First-principles data

## triclinic CsCrO3F in P-1
DFT (r2SCAN) results
V/N: 19 Å³ per atom

## triclinic Cs3V2O5F4 in P1
DFT (r2SCAN) results
V/N: 21 Å³ per atom